Simulation summary

Crystal	System	Method	Remark	Co 2p3/2 CLS relative to the substrate component [eV]
bare Co(0001)	surface Co atom (bonded to 9 Co, and to Zn of the adsorbate; level with the adsorbate-free surface's top heavy atom; one of 3 alike) beside reacted ZnMe2 (split into CH3Zn (on Co) and CH3 (on Co)), coverage 1.19 per nm²	RPBE ΔSCF on r²SCAN+rVV10 geometries	its lab check passed, but had no case like this; other products may be lower; about the mean of a spin-split line	-0.12